First-principles data

Ca2FeN2 (space group C2/m) by Boltzmann equation in r2SCAN (remark: without scattering by spins) → κ$_{L}$ anisotropy (max/min) at room temperature from the r²SCAN phonon BTE 1.61, lowest directional κ$_{L}$ at room temperature (r2SCAN, phonon BTE) 7.47 W/(m K), κ$_{l}$,avg at room temperature (r²SCAN) 9.84 W/(m K)
Ga$_{4}$GeSb$_{2}$Te (space group I$\bar{4}$2m, #121) by Boltzmann equation in r2SCAN+rVV10 → κ$_{L}$ anisotropy (max/min) at room temperature from the r²SCAN phonon BTE 1.14, lowest directional κ$_{L}$ at room temperature (r2SCAN, phonon BTE) 12.33 W/(m K), mean fractional phonon linewidth ⟨Γ/ω⟩ at room temperature from vdW-corrected r²SCAN 0.8 %, directionally averaged lattice thermal conductivity κ$_{L}$ at room temperature from the r2SCAN phonon BTE 13.46 W/(m K)
Y2Sc2Tl2O (space group I4/mmm) by Boltzmann equation in r2SCAN (remark: without scattering by electrons; metallic, and in good metals electrons carry most of the heat; the lattice part leaves out scattering by electrons, so may be too high) → κ$_{L}$ anisotropy (max/min) at room temperature from the r²SCAN phonon BTE 3.21, lowest directional κ$_{L}$ at room temperature (r2SCAN, phonon BTE) 2.64 W/(m K), κ$_{l}$,avg at room temperature (r²SCAN) 6.53 W/(m K)
LiAg$_{3}$O$_{4}$ (space group P$\bar{4}$3n, #218) by Boltzmann equation in r2SCAN (remark: without scattering by electrons; metallic, and in good metals electrons carry most of the heat; the lattice part leaves out scattering by electrons, so may be too high) → κ$_{L}$ anisotropy (max/min) at room temperature from the r²SCAN phonon BTE 1.00, lattice thermal conductivity along the least conductive direction at room temperature (r2SCAN) 7.10 W/(m K), directionally averaged lattice thermal conductivity κ$_{L}$ at room temperature from the r2SCAN phonon BTE 7.07 W/(m K)